r2SCAN predicts that a recoiling Si atom in silicon(IV) oxide (α-quartz type, PKA coordinated by 4 O, 180-atom supercell, 0 K, recoil direction [-0.06 -0.94 1 0.29], 48° from the direction to a bonded neighbor, impact parameter 1.2 Å with the O atom 1.1 Å ahead, PKA energy 35.7 eV, single trajectory) (remark: not checked against measurements) has an energy stored in the relaxed damage of 11.90 eV.